Relaxed structures from a DFT study of In on Ga's site at the Ga core of the 90° Shockley partial in GaP (F-43m)

They can include metastable forms and reference structures, such as a clean host or a free molecule. Learned potentials proposed many of the starting structures, and made any amorphous part.

The defect in the dipole's cell (Ga287InP288, charge +2), relaxed in r2SCAN:
576
Lattice="18.8726 -18.9398 0.0166 21.1277 18.9398 -0.0294 0 0 15.4207" pbc="T T T"
P 19.642 -16.178 0.015
Ga 21.841 -15.373 0.02
P 15.073 -13.019 0.013
P 21.745 -13.012 0.011
Ga 17.304 -12.227 0.013
P 10.559 -9.865 0.023
P 17.278 -9.861 0.007
Ga 19.507 -9.075 0.005
P 19.549 -6.709 0.001
Ga 28.376 -5.957 0.017
Ga 8.254 -5.9 0.021
P 28.441 -3.591 0.012
P 34.833 -3.648 -0.008
P 8.072 -3.54 0.027
Ga 3.651 -2.756 0.02
Ga 1.054 0.399 0.02
P 34.079 2.711 0.005
P 7.315 2.815 -0.005
Ga 22.579 3.565 -0.013
Ga 36.306 3.558 -0.009
P 16.053 5.944 -0.006
P 22.68 5.922 -0.006
P 29.43 5.862 0.034
Ga 18.274 6.715 -0.009
Ga 24.923 6.701 0.001
Ga 31.677 6.681 0.002
P 11.669 9.057 -0.012
P 18.289 9.067 -0.001
P 24.951 9.066 -0.001
Ga 13.878 9.818 0.022
Ga 20.503 9.863 -0.007
Ga 27.187 9.853 0.012
P 20.463 12.224 -0.009
P 27.157 12.221 -0.002
Ga 16.05 12.945 -0.008
Ga 22.678 13.017 -0.01
P 22.564 15.378 -0.018
Ga 18.123 16.147 -0.02
P 3.31 -0.399 0.078
Ga 7.636 0.458 0.074
Ga 29.417 3.474 0.088
P 13.852 12.161 0.066
Ga 30.662 -2.892 0.223
P 31.264 -0.6 0.749
P 33.33 -0.601 1.642
Ga 23.415 0.409 1.85
Ga 10.6 0.682 1.753
P 16.323 -16.175 1.938
Ga 18.539 -15.373 1.943
P 18.427 -13.016 1.938
P 25.032 -12.964 1.921
Ga 13.914 -12.264 1.942
Ga 20.642 -12.224 1.937
P 13.912 -9.878 1.937
P 20.613 -9.864 1.93
P 27.213 -9.841 1.915
Ga 16.157 -9.084 1.938
Ga 22.824 -9.065 1.93
Ga 29.437 -9.131 1.926
P 29.432 -6.8 1.932
P 16.203 -6.708 1.938
P 22.859 -6.708 1.924
P 9.448 -6.644 1.945
Ga 11.725 -5.893 1.909
Ga 18.45 -5.924 1.929
Ga 25.074 -5.931 1.923
P 18.582 -3.556 1.93
P 25.171 -3.571 1.916
P 11.844 -3.517 1.924
Ga 33.752 -2.923 1.932
Ga 14.137 -2.774 1.912
Ga 20.831 -2.752 1.917
Ga 27.385 -2.82 1.932
P 27.71 -0.461 1.863
P 14.517 -0.408 1.944
P 21.148 -0.398 1.897
Ga 16.801 0.407 1.916
Ga 37.755 0.408 1.896
P 4.068 2.768 1.931
P 17.018 2.762 1.913
P 23.696 2.76 1.904
P 10.478 2.965 1.889
Ga 32.838 3.43 1.933
Ga 25.979 3.523 1.915
Ga 6.223 3.637 1.911
Ga 19.254 3.559 1.913
Ga 12.708 3.652 1.945
P 32.793 5.833 1.921
P 19.352 5.916 1.92
P 26.052 5.895 1.922
P 12.748 5.98 1.916
Ga 14.969 6.713 1.931
Ga 21.578 6.716 1.921
Ga 8.35 6.768 1.879
P 14.978 9.053 1.945
P 21.609 9.077 1.923
P 28.332 9.059 1.94
Ga 17.185 9.84 1.929
Ga 23.838 9.87 1.925
P 17.147 12.193 1.929
P 23.809 12.237 1.921
Ga 19.345 12.998 1.92
Ga 26.038 13.04 1.929
P 19.232 15.357 1.908
Ga 21.423 16.166 1.907
P 21.11 18.527 1.909
Ga 9.437 -9.044 1.955
Ga 31.629 -6.054 2.037
P 4.803 -3.53 1.966
Ga 7.023 -2.686 1.998
Ga 4.452 0.416 1.988
Ga 28.31 6.668 1.966
P 6.762 -0.316 2.106
P 30.49 2.654 2.066
P 31.589 -3.717 2.171
Ga 29.862 0.366 2.375
P 11.307 -0.396 3.679
Ga 26.604 0.386 3.741
Ga 34.301 0.384 3.716
Ga 26.11 -9.099 3.849
Ga 21.776 -5.917 3.85
P 28.333 -3.765 3.846
P 21.9 -3.556 3.842
Ga 24.124 -2.764 3.839
Ga 10.722 -2.723 3.829
P 24.396 -0.407 3.811
P 36.598 -0.418 3.763
Ga 1.073 0.403 3.844
Ga 20.067 0.407 3.837
P 34.05 2.733 3.839
P 13.743 2.781 3.839
P 20.337 2.76 3.837
Ga 36.3 3.545 3.828
Ga 22.587 3.559 3.832
P 22.69 5.923 3.843
P 9.446 6.056 3.817
Ga 18.258 6.699 3.85
Ga 24.934 6.711 3.847
P 24.973 9.086 3.848
P 20.455 12.214 3.847
Ga 22.668 13.008 3.846
P 22.543 15.367 3.84
Ga 18.124 16.167 3.827
P 19.647 -16.178 3.869
Ga 21.846 -15.374 3.877
P 15.068 -13.032 3.865
P 21.741 -13.019 3.865
Ga 17.301 -12.237 3.864
Ga 23.938 -12.217 3.864
P 10.559 -9.876 3.877
P 17.28 -9.872 3.86
P 23.905 -9.868 3.857
Ga 12.8 -9.061 3.868
Ga 19.509 -9.081 3.857
P 26.117 -6.763 3.851
P 12.828 -6.673 3.861
P 19.552 -6.717 3.852
Ga 28.338 -6.085 3.858
Ga 15.089 -5.897 3.864
Ga 8.33 -5.797 3.881
P 34.84 -3.622 3.876
P 15.204 -3.515 3.88
P 8.338 -3.376 3.884
Ga 3.619 -2.766 3.878
Ga 17.488 -2.754 3.857
P 3.306 -0.405 3.869
P 17.788 -0.397 3.877
Ga 13.508 0.436 3.9
P 27.074 2.715 3.867
P 7.258 2.903 3.862
Ga 15.963 3.56 3.851
Ga 9.418 3.744 3.865
P 16.04 5.911 3.855
P 29.425 5.854 3.919
Ga 31.678 6.667 3.858
Ga 11.666 6.755 3.851
P 11.665 9.085 3.851
P 18.282 9.053 3.852
Ga 13.886 9.808 3.882
Ga 20.494 9.855 3.851
Ga 27.215 9.892 3.86
P 13.869 12.141 3.922
P 27.214 12.283 3.851
Ga 16.05 12.961 3.863
Ga 29.402 3.466 3.985
Ga 30.448 -2.921 4.1
Ga 7.709 0.601 4.13
P 29.881 -0.613 4.643
Ga 9.911 0.601 5.262
P 27.806 -0.604 5.508
P 33.424 -0.467 5.692
Ga 23.381 0.42 5.75
Ga 37.731 0.397 5.703
P 10.51 2.846 5.707
P 21.122 18.538 5.739
P 16.301 -16.183 5.787
Ga 18.525 -15.385 5.794
P 18.419 -13.025 5.793
P 25.029 -12.97 5.805
Ga 13.95 -12.231 5.796
Ga 20.635 -12.233 5.794
P 13.932 -9.86 5.789
P 20.606 -9.872 5.787
P 27.212 -9.835 5.782
Ga 16.171 -9.073 5.785
Ga 22.816 -9.074 5.782
Ga 29.433 -9.112 5.799
Ga 9.439 -9.044 5.804
P 29.431 -6.777 5.806
P 16.215 -6.705 5.778
P 22.848 -6.72 5.779
P 9.447 -6.646 5.806
Ga 25.062 -5.955 5.778
Ga 18.459 -5.921 5.777
Ga 11.706 -5.847 5.794
P 4.796 -3.559 5.792
P 18.594 -3.558 5.771
P 25.139 -3.604 5.774
P 11.763 -3.447 5.815
Ga 27.348 -2.911 5.757
Ga 20.838 -2.753 5.77
Ga 33.734 -2.832 5.788
Ga 7.011 -2.705 5.802
Ga 14.085 -2.694 5.818
P 21.143 -0.399 5.759
Ga 4.283 0.402 5.832
Ga 16.681 0.406 5.817
P 4.052 2.768 5.795
P 17.024 2.756 5.775
P 23.677 2.769 5.768
Ga 32.921 3.537 5.806
Ga 6.218 3.625 5.812
Ga 12.709 3.604 5.772
Ga 19.255 3.551 5.767
Ga 25.945 3.551 5.768
P 12.748 5.947 5.763
P 19.355 5.912 5.774
P 26.041 5.915 5.782
P 32.842 5.903 5.783
Ga 14.962 6.704 5.788
Ga 21.58 6.708 5.771
Ga 28.296 6.694 5.82
Ga 8.349 6.77 5.763
P 14.978 9.047 5.805
P 21.61 9.07 5.775
P 28.328 9.077 5.795
Ga 17.187 9.832 5.781
Ga 23.837 9.859 5.776
P 17.155 12.182 5.78
P 23.802 12.223 5.772
Ga 19.346 13.006 5.773
Ga 26.027 13.021 5.775
P 19.23 15.368 5.76
Ga 21.424 16.174 5.766
Ga 31.637 -6.042 5.862
P 31.606 -3.702 5.947
P 6.475 -0.385 5.874
P 14.383 -0.335 5.92
P 30.685 2.7 5.926
Ga 31.287 0.407 6.231
P 9.768 -0.381 7.424
Ga 10.396 -2.681 7.635
P 24.548 -0.403 7.615
Ga 26.855 0.391 7.574
Ga 34.539 0.37 7.574
Ga 9.474 3.649 7.648
P 19.634 -16.18 7.727
Ga 21.832 -15.375 7.732
P 15.075 -13.025 7.724
P 21.742 -13.013 7.723
Ga 17.306 -12.231 7.723
Ga 23.932 -12.181 7.718
P 10.559 -9.865 7.734
P 17.281 -9.865 7.715
P 23.917 -9.832 7.713
Ga 12.803 -9.067 7.715
Ga 19.51 -9.076 7.714
Ga 26.127 -9.051 7.705
P 12.847 -6.685 7.696
P 19.553 -6.711 7.707
P 26.157 -6.702 7.71
Ga 28.377 -5.957 7.727
Ga 8.262 -5.887 7.733
Ga 15.105 -5.914 7.704
Ga 21.778 -5.914 7.706
P 28.442 -3.591 7.722
P 34.832 -3.647 7.703
P 8.173 -3.523 7.735
P 15.238 -3.549 7.693
P 21.909 -3.548 7.697
Ga 3.653 -2.757 7.732
Ga 17.508 -2.762 7.697
Ga 24.136 -2.75 7.695
P 17.843 -0.411 7.682
P 36.745 -0.423 7.665
Ga 1.048 0.397 7.733
Ga 20.074 0.408 7.676
P 27.11 2.736 7.671
P 34.08 2.71 7.716
P 7.323 2.781 7.707
P 20.339 2.761 7.695
P 13.815 2.889 7.698
Ga 16.007 3.617 7.701
Ga 22.581 3.566 7.696
Ga 36.308 3.554 7.702
P 22.683 5.924 7.703
P 29.43 5.863 7.744
P 9.454 5.986 7.667
P 16.075 5.954 7.71
Ga 11.664 6.728 7.689
Ga 18.282 6.727 7.703
Ga 24.925 6.704 7.711
Ga 31.677 6.681 7.712
P 11.666 9.06 7.698
P 18.297 9.076 7.71
P 24.956 9.07 7.709
Ga 13.877 9.819 7.734
Ga 20.507 9.869 7.703
Ga 27.192 9.86 7.723
P 20.465 12.228 7.701
P 27.164 12.231 7.709
Ga 16.05 12.946 7.703
Ga 22.679 13.019 7.701
P 22.566 15.379 7.693
Ga 18.122 16.149 7.691
P 3.299 -0.403 7.791
Ga 7.568 0.399 7.787
Ga 29.416 3.474 7.797
P 13.852 12.163 7.777
Ga 30.662 -2.892 7.933
Ga 13.378 0.593 7.921
P 31.265 -0.6 8.46
Ga 11.161 0.601 9.013
P 33.33 -0.601 9.353
P 11.78 -3.433 9.491
P 10.549 2.845 9.544
P 18.427 -13.016 9.65
P 25.033 -12.974 9.628
Ga 20.641 -12.224 9.649
P 13.916 -9.884 9.641
P 20.612 -9.863 9.642
P 27.212 -9.841 9.623
Ga 16.159 -9.086 9.642
Ga 22.823 -9.063 9.641
Ga 29.434 -9.129 9.635
P 29.431 -6.798 9.643
P 16.208 -6.713 9.636
P 22.858 -6.706 9.635
Ga 18.453 -5.925 9.634
Ga 25.073 -5.927 9.635
Ga 11.712 -5.829 9.588
P 18.594 -3.559 9.625
P 25.17 -3.567 9.627
Ga 33.752 -2.922 9.643
Ga 27.384 -2.819 9.643
Ga 14.131 -2.71 9.594
Ga 20.838 -2.75 9.62
P 27.707 -0.46 9.571
P 14.655 -0.392 9.632
P 21.165 -0.396 9.59
Ga 16.85 0.402 9.627
Ga 23.424 0.411 9.552
Ga 37.759 0.408 9.611
P 4.062 2.764 9.639
P 17.049 2.762 9.621
P 23.7 2.763 9.613
Ga 32.838 3.429 9.643
Ga 25.981 3.526 9.625
Ga 6.223 3.62 9.606
Ga 19.266 3.563 9.625
Ga 12.709 3.689 9.592
P 32.792 5.833 9.631
P 19.363 5.92 9.63
P 26.055 5.898 9.632
P 12.763 6.009 9.629
Ga 14.98 6.728 9.635
Ga 21.585 6.72 9.631
Ga 8.351 6.767 9.58
P 21.615 9.081 9.633
Ga 17.19 9.849 9.638
Ga 23.841 9.873 9.635
P 17.15 12.2 9.64
P 23.812 12.239 9.632
Ga 19.348 13.003 9.63
Ga 26.04 13.042 9.639
P 19.233 15.361 9.618
Ga 21.424 16.168 9.617
P 21.116 18.529 9.629
P 16.323 -16.176 9.651
Ga 18.538 -15.373 9.656
Ga 13.915 -12.268 9.65
Ga 9.441 -9.035 9.665
P 9.453 -6.636 9.653
Ga 31.628 -6.052 9.747
P 4.824 -3.532 9.667
Ga 7.054 -2.691 9.702
Ga 4.437 0.41 9.706
Ga 28.311 6.673 9.675
P 14.986 9.065 9.656
P 28.336 9.065 9.65
P 6.726 -0.334 9.834
P 30.489 2.654 9.776
P 31.588 -3.716 9.882
Ga 29.86 0.366 10.084
P 11.334 -0.342 11.244
Ga 34.301 0.385 11.427
P 12.829 -6.663 11.531
P 15.226 -3.534 11.536
Ga 17.508 -2.76 11.548
Ga 10.761 -2.649 11.457
P 24.394 -0.404 11.523
P 36.597 -0.417 11.475
Ga 13.544 0.412 11.508
Ga 20.127 0.408 11.548
Ga 26.603 0.387 11.452
P 34.05 2.733 11.55
P 13.753 2.776 11.5
P 20.353 2.765 11.55
Ga 36.299 3.546 11.54
Ga 15.962 3.56 11.535
Ga 22.597 3.564 11.546
Ga 9.451 3.706 11.459
P 9.455 6.032 11.499
Ga 11.664 6.764 11.546
P 22.547 15.37 11.545
Ga 18.124 16.168 11.538
P 19.648 -16.177 11.583
Ga 21.848 -15.375 11.585
P 15.068 -13.031 11.575
P 21.742 -13.019 11.576
Ga 17.301 -12.235 11.575
Ga 23.939 -12.217 11.566
P 10.56 -9.872 11.586
P 17.28 -9.87 11.569
P 23.905 -9.868 11.566
Ga 12.799 -9.053 11.559
Ga 19.508 -9.08 11.568
Ga 26.11 -9.099 11.556
P 26.116 -6.762 11.562
P 19.551 -6.715 11.562
Ga 28.337 -6.084 11.57
Ga 15.096 -5.906 11.558
Ga 21.775 -5.915 11.56
Ga 8.34 -5.781 11.587
P 28.331 -3.765 11.558
P 21.899 -3.553 11.552
P 34.841 -3.621 11.587
P 8.365 -3.362 11.595
Ga 3.624 -2.766 11.577
Ga 24.123 -2.761 11.551
P 3.319 -0.403 11.603
P 17.882 -0.41 11.561
Ga 1.082 0.404 11.568
P 27.074 2.716 11.578
P 7.273 2.898 11.554
P 16.048 5.913 11.559
P 22.697 5.928 11.554
P 29.425 5.856 11.629
Ga 18.263 6.702 11.554
Ga 24.939 6.716 11.558
Ga 31.678 6.67 11.567
P 11.664 9.093 11.562
P 18.286 9.056 11.561
P 24.977 9.09 11.559
Ga 13.886 9.812 11.589
Ga 20.497 9.857 11.56
Ga 27.219 9.899 11.57
P 13.87 12.144 11.633
P 20.458 12.217 11.557
P 27.222 12.29 11.561
Ga 16.051 12.963 11.574
Ga 22.671 13.01 11.555
Ga 29.402 3.467 11.695
Ga 30.447 -2.92 11.811
Ga 7.714 0.594 11.818
P 29.879 -0.613 12.354
Ga 9.966 0.68 12.824
P 27.803 -0.603 13.219
P 11.848 -3.482 13.391
P 33.422 -0.467 13.402
Ga 37.73 0.398 13.415
P 10.503 2.9 13.375
Ga 12.698 3.618 13.39
Ga 8.358 6.759 13.444
P 16.302 -16.181 13.499
Ga 18.526 -15.383 13.507
P 18.418 -13.022 13.505
P 25.033 -12.964 13.508
Ga 13.948 -12.225 13.503
Ga 20.635 -12.231 13.503
P 13.928 -9.852 13.49
P 20.605 -9.87 13.498
P 27.216 -9.843 13.485
Ga 16.17 -9.073 13.495
Ga 22.816 -9.073 13.491
Ga 29.433 -9.111 13.51
Ga 9.441 -9.039 13.514
P 29.431 -6.776 13.518
P 16.213 -6.705 13.484
P 22.846 -6.719 13.49
P 9.455 -6.637 13.513
Ga 25.061 -5.955 13.489
Ga 11.727 -5.866 13.473
Ga 18.458 -5.923 13.488
P 4.786 -3.555 13.494
P 18.593 -3.559 13.479
P 25.136 -3.603 13.486
Ga 27.346 -2.911 13.468
Ga 14.142 -2.771 13.485
Ga 20.839 -2.753 13.482
Ga 33.734 -2.832 13.499
Ga 6.999 -2.712 13.49
P 14.521 -0.409 13.471
P 21.158 -0.4 13.487
Ga 16.812 0.41 13.473
Ga 23.392 0.421 13.471
P 4.064 2.771 13.502
P 17.024 2.764 13.473
P 23.681 2.771 13.483
Ga 32.921 3.538 13.516
Ga 6.228 3.635 13.495
Ga 19.263 3.558 13.475
Ga 25.948 3.552 13.481
P 19.356 5.916 13.483
P 26.044 5.917 13.493
P 32.842 5.905 13.493
P 12.752 5.956 13.462
Ga 14.965 6.709 13.482
Ga 21.583 6.711 13.481
Ga 28.298 6.696 13.53
P 14.98 9.05 13.514
P 21.61 9.072 13.485
P 28.33 9.079 13.505
Ga 17.188 9.833 13.488
Ga 23.838 9.86 13.486
P 17.156 12.182 13.49
P 23.804 12.225 13.482
Ga 19.347 13.006 13.483
Ga 26.03 13.023 13.482
P 19.232 15.369 13.47
Ga 21.427 16.174 13.473
P 21.12 18.538 13.453
Ga 31.637 -6.041 13.573
P 6.54 -0.38 13.608
Ga 4.325 0.409 13.559
P 30.685 2.701 13.636
P 31.606 -3.701 13.658
Ga 31.285 0.407 13.941
P 9.976 -0.198 15.152
P 24.549 -0.405 15.336
Ga 26.857 0.39 15.289
Ga 34.536 0.37 15.283
Ga 9.457 3.681 15.317
Ga 23.935 -12.179 15.424
P 23.919 -9.832 15.421
Ga 12.804 -9.07 15.423
Ga 26.131 -9.058 15.411
P 12.846 -6.689 15.403
P 26.159 -6.708 15.418
Ga 15.108 -5.93 15.419
Ga 21.776 -5.915 15.419
P 15.244 -3.56 15.412
P 21.904 -3.549 15.413
Ga 17.515 -2.771 15.411
Ga 24.133 -2.751 15.408
In 10.454 -2.688 15.368
P 17.835 -0.415 15.409
P 36.741 -0.425 15.373
Ga 20.077 0.406 15.401
Ga 13.906 0.627 15.41
P 27.111 2.735 15.383
P 20.333 2.76 15.408
P 13.739 2.903 15.387
Ga 16.001 3.607 15.402
P 9.452 6.006 15.373
Ga 11.667 6.725 15.391
